First-principles data

the reaction MoO2(NH2)Br2* + H* → MoO2(NH2)Br* + HBr* on Mo/N-terminated β-Mo2N(001) was studied in r2SCAN+rVV10//rev-vdW-DF2 (remark: this method puts whole depositions too far uphill), where its reaction energy (each species adsorbed separately) equals 0.98 eV. Pt(Si) in diamond cubic Si (charge -1, spin 1/2, about C1 symmetry, nucleus: Si with 1 Pt at 2.32 Å and 3 Si at 2.34 to 2.40 Å, 2.32 Å from the atom with the most spin) was studied in PBEsol on HSE06 geometries (remark: not the lowest state that a search found; the ground state is unsure; rough, as it's sensitive to the k-mesh; the isotropic part lacks core polarization), where its isotropic ²⁹Si hyperfine coupling a equals -25.0 MHz and its axial ²⁹Si hyperfine coupling b (A∥ = a + 2b) equals -8.28 MHz. a germanium dangling bond back-bonded to three oxygen atoms near the interface of GeO2 with Ge(111) (5.9 Å into the amorphous GeO2 from interface 2, total charge 0, reaction: Ge• + H2 → Ge-H + H) was studied in DFT-HSE06 (remark: one path at one site in one model; not checked against measurements), where its energy of the initial state relative to the neutral dangling bond alone and H2 in the gas equals 0.01 eV, its energy of the transition state relative to the neutral dangling bond alone and H2 in the gas equals 1.10 eV, its energy of the final state relative to the neutral dangling bond alone and H2 in the gas equals 0.99 eV and its reaction energy from separated reactants to separated products equals 0.91 eV. a shorted capacitor of wurtzite AlN (0001) between Ti-ended TiB2(0001) electrodes (8 cation planes thick, AlB2-type TiB2 strained to fit the film, abrupt single-domain model) was studied in LDA on r2SCAN+rVV10 geometries (remark: not checked against measurements), where its out-of-plane electric field in the film (negative if it opposes the polarization) equals 10.6 MV/cm. Within r2SCAN+rVV10, antipolar o-HfO2 (Pbca) with 3.12% Ca cation substitution compensated by 1.56% vacancies on the O sublattice (on a (001) polar-phase template at +3% epitaxial strain, in its own energetically favored orientation, one Hf31CaO63 quasirandom configuration) is found to have a volume per cation site of 34.07 Å³ and a mean in-plane stress (positive if tensile) of 10.2 GPa. Within r2SCAN+rVV10, single-atom Ga on a free-standing graphene monolayer with a 4-atom vacancy (central C + 3 first neighbours) (where the atom settles on the sheet) (remark: this method missed its lab check) is found to have a distance from the sheet's mid-plane of 2.15 Å. the cleavage of the Si–H bond in Si(SiH3)(OH)2-H (Si cluster model) by aqueous HF2⁻ (3 additional explicit H₂O, etchant at 1 mol L⁻¹, associative reaction path) was studied in ωB97M-V/SMD//B3LYP-D4 (remark: this method missed its lab check), where its gas-phase electronic part of the Gibbs energy barrier at 25 °C equals -76.9 kJ/mol, its continuum solvation part of the Gibbs energy barrier at 25 °C equals 63.8 kJ/mol, its zero-point part of the Gibbs energy barrier at 25 °C equals 9.7 kJ/mol, its thermal enthalpy part of the Gibbs energy barrier at 25 °C equals -1.8 kJ/mol and its entropic (-TΔS) part of the Gibbs energy barrier at 25 °C equals 54.4 kJ/mol. A Ga atom (bonded to 4 O; 3.92 Å from the defect) at an O vacancy holding one H (charge +1; as H on metal; the missing O was bonded to 1 In, 1 Ga and 1 Zn; nearest metals Zn at 1.8 Å, Ga at 2.2 Å, In at 2.2 Å, Ga at 3.2 Å and Zn at 3.7 Å) in low-density non-crystalline InGaZnO4 (mass density 4.75 g/cm³) was studied in DFT-r2SCAN (remark: such values missed their lab check; a learned potential made the glass), where its quadrupole coupling C_Q of ⁷¹Ga equals 29.6 MHz and its field-gradient asymmetry η equals 0.43. The band of the wag of NH2 bonded to two Hf (mixed with the twist of NH2 bonded to two Hf; 4 modes per cell) on aminated monoclinic HfO2(001), with 3.8 bridging NH2 and 3.8 bridging OH per nm² (cell area 1.1 nm²) was studied in DFT-PBEsol (remark: not checked against measurements; rough, from few k-points), where its infrared intensity (per cell, summed over both in-plane directions) equals 930 km/mol. Within ωB97X-D3(BJ), gaseous Ru(allyl)2⁺ (doublet, cation of: bis(allyl)ruthenium) is found to have a Hirshfeld charge on the Ru atom of 0.56 e, a Hirshfeld charge on each allyl ligand of 0.22 e, a Hirshfeld spin population on the Ru atom of 1.00 and a Hirshfeld spin population on each allyl ligand of 0.00. a regular Si-Si bond plus added sulfur in the near-interface region of SiO2-covered Si(001) (model 2) (1.9 Å from interface 1 on the Si side) was studied in TASK (remark: one site in one model; shallow levels aren't counted; the passivant doesn't stay bonded at the defect; the defect moves or rebonds away from this site), where its stable charge across the gap of Si equals 0.00 e. AlMe3 adsorbed on bare bixbyite In2O3(111) (coverage 0.56 × 10¹⁴ cm⁻², molecular state) was studied in rev-vdW-DF2//r2SCAN+rVV10 (remark: not checked against measurements; at best metastable, as a reacted form is lower in r2SCAN+rVV10), where its adsorption energy (against half a free Al2Me6 molecule) equals -1.59 eV. The etch step (*O)3SiF + HCl(g) + NH3(g) → (*O)2SiClF + *OH + NH3(g) (HCl breaking the Si-O back bond, with NH3 as the proton's relay) on (101)-oriented α-cristobalite SiO2 with 4.9 single surface silanol groups per square nanometer (1.63 nm² surface cell) was studied in r2SCAN+rVV10, where its change in the cell's outward dipole (after the step, with any gaseous product gone, from the surface before the step) equals -0.02 e Å. Within ωB97M-V//ωB97X-D3(BJ), the gas-phase dissociation AlMe3(NH3)⁺ → AlMe2(NH3)⁺ + CH3 (remark: not checked against measurements) is found to have a dissociation energy at 0 K of 0.53 eV. Within DFT-r2SCAN, RhSi (space group Pnma) (remark: not checked against measurements) is found to have a bulk ballistic conductance per area at 300 K (along [010]) of 0.377 ×10¹⁵ S/m². Within DFT-HSE06, Sn(Si) in beta-N4Si3 (total magnetic moment 0 μB for q = 0 and 1 μB for q = -1) (remark: one charge is never the lowest (negative U)) is found to have a transition level above valence band (0/-1) of 5.21 eV and a transition level below conduction band (0/-1) of 0.56 eV. Co(Si) in sinoite (N2OSi2) (lowest-energy structure taken separately for each charge) was studied in DFT-HSE06 (remark: not checked against measurements), where its relaxation volume (charge -2, Fermi level at the valence band top) equals 14.7 Å³ and its relaxation volume (charge -2, Fermi level at the conduction band bottom) equals -3.8 Å³. the formation of Hf(N(CH3)2)I3 and SiH3I from HfI4 and SiH3N(CH3)2 by gas-phase ligand exchange was studied in ωB97M-V//ωB97X-D3(BJ) (remark: not checked against measurements), where its activation enthalpy at 298 K (from separated reactants, singlet path) equals 30.3 kJ/mol. the reaction SbOCl2(g) → SbCl2(g) + O(g) was studied in r2SCAN-D4//ωB97X-D3(BJ) (remark: not checked against measurements), where its bond dissociation energy at 0 K equals 3.14 eV. Within CCSD(T)//PBE0-D3(BJ), the gas-phase reaction SeCl(NH2) → SeCl + NH2 (remark: not checked against measurements) is found to have a bond dissociation enthalpy at 298 K of 253.8 kJ/mol. Within DFT-HSE06, fluorine interstitial defect in amorphous In-Ga-Zn oxide of metal composition In:Ga:Zn = 1:3:2 (fluoride site at q = -1, bond lengths F–In 2.24 Å and F–Ga 2.26 Å, E_F at the CBM, referenced to ½F2) (remark: a learned potential made the glass; not checked against measurements; one site in one model) is found to have a formation energy (charge -1) of -3.45 eV. an O vacancy near the interface of amorphous ZrO2 on amorphous Al2O3 (5.4 Å into the amorphous ZrO2 from interface 1, at a site bonded to 3 Zr) was studied in DFT-HSE06 (remark: one site in one model; a metastable level; the glass itself may hold the carrier; a lower structure may be missing; this method missed its lab check; includes rebonding), where its vertical level above valence band of amorphous ZrO2 (charge +1 to +2) equals 2.74 eV, its relaxation energy after the vertical transition (charge +1 to +2) equals 1.48 eV and its mass-weighted displacement ΔQ between the charge states (+2/+1) equals 14.1 amu^½ Å. Within r2SCAN-D4/SMD//B3LYP-D4 with 12 explicit outer waters, I⁻ coordination to aqueous [Zn(H2O)6]²⁺ forming [ZnI(H2O)5]⁺ and releasing H2O (remark: the same calculation in ωB97M-V/SMD missed its lab check; the method's mean absolute error on like measurements is 1.9 log units) is found to have a log10 of the binding constant at 25 °C of -0.2. amorphous Ru80P20 with one Ru atom replaced by Al (averaged over the different sites) was studied in PBEsol on r2SCAN geometries (remark: the same calculation in r2SCAN missed its lab check; a learned potential made the glass; sites were chosen for an easy hop of the host's atom), where its activation energy of the vacancy hop relative to Ru's own (barrier difference less binding) equals -0.77 eV.